Cu2SeTe (Pmm2, no. 25), neutral native selenium interstitial, 32-site supercell, all Δμ = 0 relative to the elemental phases by r2SCAN meta-GGA (remark: doubtful: it includes the strain energy of another functional's geometry) -> defect formation energy 2.02 eV